First-principles data

Q: What does scalar-relativistic Hartree-Fock give for an isolated neutral Fe–Ag atom pair (lowest-energy spin-unrestricted solution found) (remark: unlike r2SCAN's)?
A: The net number of unpaired spins at a separation of 1.4 Å is 5, the net number of unpaired spins at a separation of 2 Å is 5 and the net number of unpaired spins at a separation of 2.2 Å is 5.

Task: estimate the scalar-relativistic r2SCAN result for an isolated neutral Sr–Tc atom pair (lowest-energy spin-unrestricted solution found).
Answer: net number of unpaired spins at a separation of 0.8 Å 1, net number of unpaired spins at a separation of 0.9 Å 1, net number of unpaired spins at a separation of 1 Å 1, net number of unpaired spins at a separation of 1.1 Å 1, net number of unpaired spins at a separation of 1.2 Å 1 and net number of unpaired spins at a separation of 1.3 Å 1

Q: What does scalar-relativistic LDA give for an isolated neutral Sc–In atom pair (lowest-energy spin-unrestricted solution found) (remark: unlike r2SCAN's)?
A: The net number of unpaired spins at a separation of 0.35 Å is 0.00, the net number of unpaired spins at a separation of 0.6 Å is 2, the net number of unpaired spins at a separation of 1.3 Å is 2, the net number of unpaired spins at a separation of 1.4 Å is 2, the net number of unpaired spins at a separation of 1.5 Å is 0.00 and the net number of unpaired spins at a separation of 1.6 Å is 0.00.

Q: What does scalar-relativistic r2SCAN give for an isolated pair of neutral Ne and Ir atoms (lowest electronic state found, spin-unrestricted)?
A: The net number of unpaired spins at a separation of 0.6 Å is 1, the net number of unpaired spins at a separation of 0.7 Å is 1, the net number of unpaired spins at a separation of 0.8 Å is 1, the net number of unpaired spins at a separation of 1 Å is 1, the net number of unpaired spins at a separation of 1.1 Å is 1 and the net number of unpaired spins at a separation of 1.2 Å is 1.

Task: estimate the scalar-relativistic ωB97M-V result for an isolated neutral H–V atom pair (lowest-energy spin-unrestricted solution found) (remark: unlike r2SCAN's).
Answer: net number of unpaired spins at a separation of 0.45 Å 2, net number of unpaired spins at a separation of 0.5 Å 2, net number of unpaired spins at a separation of 0.6 Å 2, net number of unpaired spins at a separation of 0.7 Å 2 and net number of unpaired spins at a separation of 0.8 Å 2

Task: estimate the scalar-relativistic ωB97M-V result for an isolated neutral V–Cr atom pair (lowest-energy spin-unrestricted solution found) (remark: unlike r2SCAN's).
Answer: net number of unpaired spins at a separation of 0.35 Å 1

Q: What does scalar-relativistic CCSD(T) give for an isolated neutral Y–Ir atom pair (lowest-energy spin-unrestricted solution found) (remark: unlike r2SCAN's)?
A: The net number of unpaired spins at a separation of 0.35 Å is 0.00.

Task: estimate the scalar-relativistic r2SCAN result for an isolated pair of neutral Ne and K atoms (lowest electronic state found, spin-unrestricted) (remark: spin-contaminated, so the true ground state's may differ).
Answer: net number of unpaired spins at a separation of 0.5 Å 1

Q: What does scalar-relativistic LDA give for an isolated pair of neutral Ga and Cd atoms (lowest electronic state found, spin-unrestricted) (remark: unlike r2SCAN's)?
A: The net number of unpaired spins at a separation of 1.4 Å is 1.

Q: What does scalar-relativistic ωB97M-V give for an isolated neutral Co–Sn atom pair (lowest-energy spin-unrestricted solution found) (remark: unlike r2SCAN's)?
A: The net number of unpaired spins at a separation of 0.5 Å is 1, the net number of unpaired spins at a separation of 0.7 Å is 1 and the net number of unpaired spins at a separation of 1.2 Å is 3.

Task: estimate the scalar-relativistic Hartree-Fock result for an isolated neutral As–Ir atom pair (lowest-energy spin-unrestricted solution found) (remark: unlike r2SCAN's).
Answer: net number of unpaired spins at a separation of 1.2 Å 2, net number of unpaired spins at a separation of 1.8 Å 2 and net number of unpaired spins at a separation of 2 Å 2

Task: estimate the scalar-relativistic r2SCAN result for an isolated neutral Na–Ga atom pair (lowest-energy spin-unrestricted solution found).
Answer: net number of unpaired spins at a separation of 1 Å 2, net number of unpaired spins at a separation of 1.1 Å 2, net number of unpaired spins at a separation of 1.2 Å 2, net number of unpaired spins at a separation of 1.3 Å 2, net number of unpaired spins at a separation of 1.4 Å 2 and net number of unpaired spins at a separation of 1.5 Å 2

Q: What does scalar-relativistic r2SCAN give for an isolated neutral Na–Os atom pair (lowest-energy spin-unrestricted solution found)?
A: The net number of unpaired spins at a separation of 0.6 Å is 3, the net number of unpaired spins at a separation of 0.7 Å is 3, the net number of unpaired spins at a separation of 0.8 Å is 3, the net number of unpaired spins at a separation of 0.9 Å is 3, the net number of unpaired spins at a separation of 1 Å is 1 and the net number of unpaired spins at a separation of 1.1 Å is 1.

Task: estimate the scalar-relativistic Hartree-Fock result for an isolated neutral Y–Nb atom pair (lowest-energy spin-unrestricted solution found) (remark: unlike r2SCAN's).
Answer: net number of unpaired spins at a separation of 0.3 Å 2, net number of unpaired spins at a separation of 1.3 Å 2, net number of unpaired spins at a separation of 1.4 Å 2, net number of unpaired spins at a separation of 1.5 Å 2, net number of unpaired spins at a separation of 1.6 Å 2 and net number of unpaired spins at a separation of 1.8 Å 2

Task: estimate the scalar-relativistic r2SCAN result for an isolated neutral V–I atom pair (lowest-energy spin-unrestricted solution found).
Answer: net number of unpaired spins at a separation of 0.4 Å 2, net number of unpaired spins at a separation of 0.45 Å 2, net number of unpaired spins at a separation of 0.5 Å 2, net number of unpaired spins at a separation of 0.6 Å 2, net number of unpaired spins at a separation of 0.7 Å 2 and net number of unpaired spins at a separation of 0.8 Å 2

Q: What does scalar-relativistic LDA give for an isolated neutral Fe–Ru atom pair (lowest-energy spin-unrestricted solution found) (remark: unlike r2SCAN's)?
A: The net number of unpaired spins at a separation of 1.1 Å is 0.00, the net number of unpaired spins at a separation of 1.5 Å is 0.00 and the net number of unpaired spins at a separation of 2 Å is 4.

Task: estimate the scalar-relativistic r2SCAN result for an isolated neutral Zr–Tl atom pair (lowest-energy spin-unrestricted solution found).
Answer: net number of unpaired spins at a separation of 0.8 Å 3, net number of unpaired spins at a separation of 0.9 Å 3, net number of unpaired spins at a separation of 1 Å 3, net number of unpaired spins at a separation of 1.1 Å 3, net number of unpaired spins at a separation of 1.2 Å 3 and net number of unpaired spins at a separation of 1.3 Å 5

Task: estimate the scalar-relativistic LDA result for an isolated neutral Sc–Ta atom pair (lowest-energy spin-unrestricted solution found) (remark: unlike r2SCAN's).
Answer: net number of unpaired spins at a separation of 1.3 Å 2, net number of unpaired spins at a separation of 1.4 Å 2, net number of unpaired spins at a separation of 1.5 Å 2 and net number of unpaired spins at a separation of 1.6 Å 2

Task: estimate the scalar-relativistic LDA result for an isolated neutral Mo–Xe atom pair (lowest-energy spin-unrestricted solution found) (remark: unlike r2SCAN's).
Answer: net number of unpaired spins at a separation of 1 Å 0.00, net number of unpaired spins at a separation of 1.3 Å 2, net number of unpaired spins at a separation of 1.4 Å 0.00 and net number of unpaired spins at a separation of 2.2 Å 4

Q: What does scalar-relativistic r2SCAN give for an isolated neutral I–Bi atom pair (lowest-energy spin-unrestricted solution found) (remark: spin-contaminated, so the true ground state's may differ)?
A: The net number of unpaired spins at a separation of 0.6 Å is 0.00.

Task: estimate the scalar-relativistic r2SCAN result for an isolated neutral Cs–Hf atom pair (lowest-energy spin-unrestricted solution found).
Answer: net number of unpaired spins at a separation of 0.4 Å 1, net number of unpaired spins at a separation of 0.45 Å 1, net number of unpaired spins at a separation of 0.6 Å 1, net number of unpaired spins at a separation of 0.7 Å 1, net number of unpaired spins at a separation of 0.8 Å 1 and net number of unpaired spins at a separation of 0.9 Å 1

Task: estimate the scalar-relativistic r2SCAN result for an isolated neutral Mg–K atom pair (lowest-energy spin-unrestricted solution found).
Answer: net number of unpaired spins at a separation of 0.125 Å 1, net number of unpaired spins at a separation of 0.15 Å 1, net number of unpaired spins at a separation of 0.2 Å 1, net number of unpaired spins at a separation of 0.25 Å 1, net number of unpaired spins at a separation of 0.3 Å 1 and net number of unpaired spins at a separation of 0.35 Å 1

Q: What does scalar-relativistic r2SCAN give for an isolated neutral Na–Cl atom pair (lowest-energy spin-unrestricted solution found) (remark: spin-contaminated, so the true ground state's may differ)?
A: The net number of unpaired spins at a separation of 0.125 Å is 0.00, the net number of unpaired spins at a separation of 0.15 Å is 0.00, the net number of unpaired spins at a separation of 0.2 Å is 0.00, the net number of unpaired spins at a separation of 0.25 Å is 0.00 and the net number of unpaired spins at a separation of 0.3 Å is 0.00.

Task: estimate the scalar-relativistic Hartree-Fock result for an isolated neutral F–Na atom pair (lowest-energy spin-unrestricted solution found) (remark: unlike r2SCAN's).
Answer: net number of unpaired spins at a separation of 0.125 Å 2, net number of unpaired spins at a separation of 0.35 Å 4, net number of unpaired spins at a separation of 0.4 Å 2, net number of unpaired spins at a separation of 0.45 Å 2 and net number of unpaired spins at a separation of 0.5 Å 2

Q: What does scalar-relativistic r2SCAN give for an isolated pair of neutral Be atoms (lowest electronic state found, spin-unrestricted)?
A: The net number of unpaired spins at a separation of 1.2 Å is 2, the net number of unpaired spins at a separation of 1.3 Å is 2, the net number of unpaired spins at a separation of 1.4 Å is 2, the net number of unpaired spins at a separation of 1.5 Å is 2, the net number of unpaired spins at a separation of 1.6 Å is 2 and the net number of unpaired spins at a separation of 1.8 Å is 2.

Q: What does scalar-relativistic CCSD(T) give for an isolated neutral Xe–Os atom pair (lowest-energy spin-unrestricted solution found) (remark: unlike r2SCAN's)?
A: The net number of unpaired spins at a separation of 1.2 Å is 0.00.

Task: estimate the scalar-relativistic LDA result for an isolated pair of neutral Mn and Ta atoms (lowest electronic state found, spin-unrestricted) (remark: unlike r2SCAN's).
Answer: net number of unpaired spins at a separation of 0.4 Å 2 and net number of unpaired spins at a separation of 0.7 Å 0.00

Task: estimate the scalar-relativistic r2SCAN result for an isolated pair of neutral W atoms (lowest electronic state found, spin-unrestricted) (remark: spin-contaminated, so the true ground state's may differ).
Answer: net number of unpaired spins at a separation of 0.8 Å 0.00, net number of unpaired spins at a separation of 0.9 Å 0.00, net number of unpaired spins at a separation of 1 Å 0.00, net number of unpaired spins at a separation of 1.1 Å 0.00, net number of unpaired spins at a separation of 1.2 Å 0.00 and net number of unpaired spins at a separation of 1.3 Å 0.00

Q: What does scalar-relativistic CCSD(T) give for an isolated neutral Mo–Tc atom pair (lowest-energy spin-unrestricted solution found) (remark: unlike r2SCAN's)?
A: The net number of unpaired spins at a separation of 0.45 Å is 1 and the net number of unpaired spins at a separation of 0.5 Å is 1.

Task: estimate the scalar-relativistic Hartree-Fock result for an isolated neutral Si–Cu atom pair (lowest-energy spin-unrestricted solution found) (remark: unlike r2SCAN's).
Answer: net number of unpaired spins at a separation of 1.5 Å 3, net number of unpaired spins at a separation of 1.6 Å 3, net number of unpaired spins at a separation of 1.8 Å 3 and net number of unpaired spins at a separation of 2 Å 3

Q: What does scalar-relativistic r2SCAN give for an isolated neutral B–Cr atom pair (lowest-energy spin-unrestricted solution found) (remark: spin-contaminated, so the true ground state's may differ)?
A: The net number of unpaired spins at a separation of 1.5 Å is 3.

Q: What does scalar-relativistic r2SCAN give for an isolated neutral He–As atom pair (lowest-energy spin-unrestricted solution found)?
A: The net number of unpaired spins at a separation of 1.3 Å is 1, the net number of unpaired spins at a separation of 1.4 Å is 1, the net number of unpaired spins at a separation of 1.5 Å is 1, the net number of unpaired spins at a separation of 1.6 Å is 1, the net number of unpaired spins at a separation of 1.8 Å is 3 and the net number of unpaired spins at a separation of 2 Å is 3.